Calculated properties

1. LiVF4 (Cmmm), neutral V vacancy, 24-atom cell: HSE net magnetic moment of the simulation cell (spin only) 3 μB, max. atomic spin moment m_s 1.019 μB
2. CaCl6GeNa2 (R3), chlorine-site selenium (site 1 of 2), 1 in 24: r2SCAN+rVV10 net magnetic moment of the simulation cell (spin only) 1 μB, max. atomic spin moment m_s 0.262 μB
3. keatite (silica) (P43212), silicon-site boron (site 1 of 2), 1 in 12: MVS net magnetic moment of the simulation cell (spin only) 1.006 μB, max. atomic spin moment m_s 0.360 μB
4. Al2SiO5 (Pnnm), Fe substituting for Al (5-fold site), 1 in 16: MS-PBEl net magnetic moment of the simulation cell (spin only) 2.999 μB, max. atomic spin moment m_s 2.703 μB
5. K4N6O12Ru (R-3), neutral nitrogen vacancy, 46-atom cell: r²SCAN net magnetic moment of the simulation cell (spin only) 1 μB, max. atomic spin moment m_s 0.335 μB
6. beta-SrCN2 (R-3m), Ge substituting for N, 1 in 16: WC net magnetic moment of the simulation cell (spin only) 1 μB, max. atomic spin moment m_s 0.509 μB
7. Cd3Mg3S2Se4 (Cm), selenium-site antimony (site 2 of 4), 1 in 12: r²SCAN net magnetic moment of the simulation cell (spin only) 1 μB, max. atomic spin moment m_s 0.314 μB
8. AgBC4N4 (P-43m), Pt substituting for Ag, 1 in 4: r²SCAN net magnetic moment of the simulation cell (spin only) 1 μB, max. atomic spin moment m_s 0.469 μB
9. monoclinic indium germanate, indium-site strontium, 1 in 6: GGA-PBEsol net magnetic moment of the simulation cell (spin only) 1 μB, max. atomic spin moment m_s 0.159 μB
10. PoTl2 (P3), polonium-site antimony (site 1 of 3), 11.1% Sb: rVV10 (remark: doubtful: the moment doesn't fit the electron count, so bands are partly filled on this k-mesh) net magnetic moment of the simulation cell (spin only) 0.617 μB, max. atomic spin moment m_s 0.140 μB
11. willemite-type zinc germanate, zinc-site copper (site 1 of 2), 1 in 12: GGA-PBEsol net magnetic moment of the simulation cell (spin only) 1 μB, max. atomic spin moment m_s 0.606 μB
12. Mn3N2 (P4/mmm), C substituting for N, 1 in 16: HSE net magnetic moment of the simulation cell (spin only) 0.253 μB, max. atomic spin moment m_s 3.829 μB
13. Co4MnY (F-43m), neutral cobalt-on-yttrium antisite, 24-atom cell: r2SCAN+rVV10 (remark: doubtful) net magnetic moment of the simulation cell (spin only) 43.28 μB
14. Al3In5N8 (Pm), neutral indium vacancy (site 2 of 4), 32-atom cell: GGA-PBEsol net magnetic moment of the simulation cell (spin only) 3 μB, max. atomic spin moment m_s 0.490 μB
15. CoO4SnZn (Imma), neutral tin-on-cobalt antisite, 28-atom cell: r²SCAN (remark: doubtful: the moment doesn't fit the electron count, so bands are partly filled on this k-mesh) net magnetic moment of the simulation cell (spin only) 7.761 μB, max. atomic spin moment m_s 2.460 μB
16. Mo2SSe3 (Pmm2), Fe substituting for Mo (site 3 of 4), 1 in 8: DFT-LDA net magnetic moment of the simulation cell (spin only) 2 μB, max. atomic spin moment m_s 1.836 μB